Simulation summary

Within r²SCAN on HSE06 geometries, the N–Ga complex (N_{O}–Ga_{Zr}) in monoclinic ZrO2 (charge +3, spin 1/2, on the O site with 3 Zr at a mean 2.09 Å, about C1 symmetry, nucleus: Zr with 7 O at 2.07 to 2.31 Å, 3.26 Å from the atom with the most spin) is found to have a quadrupole coupling eQVzz/h of ⁹¹Zr of -44.6 MHz and a net spin on the atom (in its Voronoi cell) of 0.013 electrons.